Simulation summary

According to HSE06 on r2SCAN geometries, heavily phosphorus-doped 3C-SiC (F-43m, doping concentration 1.8×10²¹ cm⁻³, 3.7% Si-site substitution) (periodic charge-neutral doping, pristine r2SCAN lattice constants, SOC not included) (remark: not checked against measurements) has a Fermi level above the conduction band edge of 0.734 eV.

According to LDA on r2SCAN+rVV10 geometries, a substrate-free ZrO2 film with a thickness of 8 cation layers, cut parallel to the (011) plane of the polar Pca21 crystal (polar axis c, with 1 × (O²⁻ added on the positive face and O²⁻ taken off on the negative face) per 38 Å² cell) (remark: not checked against measurements; it may have no barrier to the lower form; only metastable) has a vacuum level at the polarization's positive face minus that at its negative face of 1.31 eV.

According to r2SCAN on r2SCAN+rVV10 geometries, a Cl atom (in CH4Cl2HfN; bonded to Hf; one of 2 alike) of the adsorbed product of the step O-HfCl3* + MeNH2 → O-HfCl2(NHMe)* + HCl (earlier: HfCl4 binds at O-H and loses Cl as HCl) on hydroxylated α-cristobalite SiO2(101) (single silanols, 4.9 OH/nm²) (at a coverage of 0.61/nm²) (remark: the product may have lower forms) has a Bader charge of Cl (ground state) of -0.62 e, a Bader charge of Cl (with the core hole, counting its charge) of 0.11 e, an adsorbate's gain of Bader electrons with the core hole (which overstates the charge transfer) of 0.14 and a range of the initial-state Cl 2p3/2 shifts over the like atoms (highest less lowest) of 0.23 eV.

At the r2SCAN+rVV10 level, a freestanding Hf0.5Zr0.5O2 membrane with (100) faces and 6 cation layers, derived from the antipolar orthorhombic Pbca polymorph (indices in the a, b, c = 10.0, 5.2, 5.1 Å setting, Hf/Zr alternating plane by plane, after adsorption of 1 H2O per side per 27 Å² cell) (remark: not checked against measurements) shows a mean bond length of OH bound to 2 cations (at the surface) of 2.10 Å and a mean Bader charge of OH bound to 2 cations (at the surface) of -0.66 e.